First-principles data

## PtAu4Cu5 (P4/mmm)
r2SCAN meta-GGA results
density of states within about 0.2 eV of the Fermi level: 0.299 states/eV per atom

## V4W (R-3m), (0001) surface, 13.0 Å film
mTASK results
density of states within about 0.2 eV of the Fermi level: 1.304 states/eV per atom

## MgRuGa (100) surface (Amm2), slab thickness = 10.5 Å
DFT (PBEsol) results
density of states within about 0.2 eV of the Fermi level: 0.585 states/eV per atom

## CaRhSiN (P4/nmm), (100) surface, 5.8 Å film
r2SCAN meta-GGA results
density of states within about 0.2 eV of the Fermi level: 0.305 states/eV per atom

## Ni4CuAl3 (110) surface (P4/mmm), slab thickness = 6.1 Å
HSE06 hybrid DFT results
density of states within about 0.2 eV of the Fermi level: 0.364 states/eV per atom

## Sc2ZnAl2 (100) surface (P4/mbm), slab thickness = 9.8 Å
HSE06 hybrid DFT results
density of states within about 0.2 eV of the Fermi level: 0.637 states/eV per atom

## CaScTiPt2 (I-4m2), (100) surface, 6.6 Å film
DFT (PBEsol) results
density of states within about 0.2 eV of the Fermi level: 1.095 states/eV per atom

## YZn2Sn2 (001) surface (Cmcm), slab thickness = 6.5 Å
optPBE-vdW results
remark: doubtful
density of states within about 0.2 eV of the Fermi level: 0.693 states/eV per atom

## Sc3O (10-10) surface (R-3c), slab thickness = 8.1 Å
DFT (PBEsol) results
density of states within about 0.2 eV of the Fermi level: 1.232 states/eV per atom

## WCo4Al (10-10) surface (P-3m1), slab thickness = 8.0 Å
r2SCAN+rVV10 results
density of states within about 0.2 eV of the Fermi level: 0.849 states/eV per atom
spin polarisation near the Fermi level: -31.82 %
largest spin moment on one atom: 1.965 μB

## ScPd4As2 (001) surface (P42/mnm), slab thickness = 4.0 Å
DFT (PBEsol) results
density of states within about 0.2 eV of the Fermi level: 0.878 states/eV per atom

## LaPdAuGe2 (P4/nmm)
r2SCAN meta-GGA results
density of states within about 0.2 eV of the Fermi level: 0.383 states/eV per atom

## MgTi2Ir2, (101) film, film thickness ~11 Å, plane indexed on the ordered lattice, Co replacing the outermost Ir atoms
optB88-vdW results
density of states within about 0.2 eV of the Fermi level: 0.812 states/eV per atom

## TaPd2Zn (110) surface (P4/mmm), slab thickness = 4.0 Å
r2SCAN+SOC results
density of states within about 0.2 eV of the Fermi level: 0.745 states/eV per atom

## Ti3WIr2 (P4/mmm)
r2SCAN meta-GGA results
density of states within about 0.2 eV of the Fermi level: 0.614 states/eV per atom

## HfTi3Bi2P2 (11-20) surface (P3m1), slab thickness = 7.3 Å
r2SCAN+D3(BJ)+SOC results
density of states within about 0.2 eV of the Fermi level: 0.665 states/eV per atom

## CrAl2, (001) film, thickness of about 12 Å, with substitution of the outermost Al by Mg
HSEsol results
density of states within about 0.2 eV of the Fermi level: 0.387 states/eV per atom
spin polarisation near the Fermi level: -19.41 %
largest spin moment on one atom: 3.647 μB

## Mg2Pd3Sn (10-10) surface (P-3m1), slab thickness = 7.8 Å
r2SCAN meta-GGA results
density of states within about 0.2 eV of the Fermi level: 0.401 states/eV per atom

## AuSn5Sb4 (100) surface (I4/mmm), slab thickness = 6.4 Å
SG4 results
remark: doubtful
density of states within about 0.2 eV of the Fermi level: 0.483 states/eV per atom

## Co2NiCu3 (11-20) surface (P3m1), slab thickness = 7.4 Å
r2SCAN meta-GGA results
density of states within about 0.2 eV of the Fermi level: 0.598 states/eV per atom
spin polarisation near the Fermi level: -44.94 %
largest spin moment on one atom: 2.132 μB

## Ba2AuCu (11-20) surface (R3m), slab thickness = 9.1 Å
DFT (PBEsol) results
density of states within about 0.2 eV of the Fermi level: 0.706 states/eV per atom

## ReO3 (P6/mmm), (10-10) surface, 6.2 Å film
vdW-DF-cx results
density of states within about 0.2 eV of the Fermi level: 0.325 states/eV per atom

## In2SbSe (110) surface (P4/mmm), slab thickness = 11.9 Å
DFT (PBEsol) results
remark: doubtful
density of states within about 0.2 eV of the Fermi level: 0.318 states/eV per atom

## WMn2Si (110) surface (Fm-3m), slab thickness = 4.1 Å
DFT (PBEsol) results
density of states within about 0.2 eV of the Fermi level: 1.087 states/eV per atom
spin polarisation near the Fermi level: -24.04 %
largest spin moment on one atom: 1.202 μB

## Ti7Nb3, (100) film, thickness ≈ 13 Å, indices referred to the ordered cell
DFT-LDA results
density of states within about 0.2 eV of the Fermi level: 1.642 states/eV per atom

## Ti4CuGaN2 (11-20) surface (P-6m2), slab thickness = 4.4 Å
DFT (PBEsol) results
density of states within about 0.2 eV of the Fermi level: 0.847 states/eV per atom

## TiPd (P4/mmm)
DFT (PBEsol) results
density of states within about 0.2 eV of the Fermi level: 1.109 states/eV per atom
mean Fermi velocity: 3.895 10⁵ m/s

## SrPtGa3 (I4mm)
DFT (PBEsol) results
density of states within about 0.2 eV of the Fermi level: 0.424 states/eV per atom
shear modulus (Hill average): 32.31 GPa
Young's modulus (Hill average): 85.19 GPa
elastic constant C11: 117.5 GPa
elastic constant C12: 39.78 GPa
elastic constant C13: 66.77 GPa

## Ir3Si (101) surface (I4/mcm), slab thickness = 10.9 Å
rVV10 results
density of states within about 0.2 eV of the Fermi level: 0.798 states/eV per atom

## PtNi2Cu3 (11-20) surface (P3m1), slab thickness = 3.9 Å
HISS results
density of states within about 0.2 eV of the Fermi level: 0.240 states/eV per atom
spin polarisation near the Fermi level: 13.89 %
largest spin moment on one atom: 0.988 μB

## ThPt2B2C (100) surface (I4/mmm), slab thickness = 3.8 Å
HSE06 hybrid DFT results
density of states within about 0.2 eV of the Fermi level: 0.347 states/eV per atom

## Co4Ni3 (0001) surface (P63/m), slab thickness = 9.9 Å
DFT (PBEsol) results
density of states within about 0.2 eV of the Fermi level: 1.132 states/eV per atom
largest spin moment on one atom: 1.795 μB